Calculated properties

compound & symmetry & system & functional & result \\
\hline
PF3 & Ama2 & at 4 GPa & HSE06+D3 & d_max from P to its first coordination shell 1.580 Å; relative volume change -23.83 % \\
orthorhombic In5AlP3Sb3 & No. 38 & +0.8% uniaxial strain along [010] & r2SCAN & d_max from P to its first coordination shell 2.974 Å; mean transverse normal strain -0.176 % \\
NaZrPO5 & C2/c & +2.4% biaxial strain in the (001) plane & r2SCAN & d_max from P to its first coordination shell 1.546 Å; lattice strain Δd/d_0 of the (001) planes -1.730 % \\
ZnSnAsP & I212121 & +1.2% uniaxial strain along [100] & HSE06 & d_max from P to its first coordination shell 2.536 Å; mean transverse normal strain -0.369 % \\
Al7P6Sb & Cm & +0.75% uniaxial strain along [010] & r2SCAN & d_max from P to its first coordination shell 2.398 Å; mean transverse normal strain -0.188 % \\
orthorhombic Al6PSb5 & No. 47 & at 1.5 GPa & r2SCAN & d_max from P to its first coordination shell 2.600 Å; relative volume change -2.681 % \\
monoclinic Sb2PTe3 & No. 8 & -1% uniaxial strain along [001] & r2SCAN+D3(BJ) & d_max from P to its first coordination shell 3.148 Å; mean transverse normal strain 0.373 % \\
In4N3P & Cm & +1.6% biaxial strain in the (001) plane & r2SCAN & d_max from P to its first coordination shell 2.490 Å; lattice strain Δd/d_0 of the (001) planes -1.430 % \\
Zn2PN3 & Cmc21 & +2.4% uniaxial strain along [100] & HSE06 & d_max from P to its first coordination shell 1.711 Å; mean transverse normal strain -0.599 % \\
monoclinic Ga2AlP3 & No. 8 & at 3 GPa & r2SCAN & d_max from P to its first coordination shell 2.351 Å; relative volume change -3.105 % \\
monoclinic C6H6IP & No. 11 & at 1 GPa & HSE06+D3 & d_max from P to its first coordination shell 1.722 Å; relative volume change -11.56 % \\
Ga3Al3Sb2PAs3 & Cm & -1.5% uniaxial strain along [100] & HSE06 & d_max from P to its first coordination shell 2.435 Å; mean transverse normal strain 0.372 % \\
monoclinic Ba2InSbP & No. 11 & at 2 GPa & r2SCAN & d_max from P to its first coordination shell 2.500 Å; relative volume change -6.421 % \\
monoclinic CrV3P4 & No. 6 & -1% biaxial strain in the (001) plane & r2SCAN & d_max from P to its first coordination shell 2.728 Å; lattice strain Δd/d_0 of the (001) planes 0.633 % \\
orthorhombic ZnP2 (zinc diphosphide) & No. 33 & - & HSE06 & d_max from P to its first coordination shell 2.418 Å \\
monoclinic ordered In0.75Ga0.25P0.25As0.75 & No. 8 & -2% biaxial strain in the (001) plane & r2SCAN & d_max from P to its first coordination shell 2.571 Å; lattice strain Δd/d_0 of the (001) planes 1.709 % \\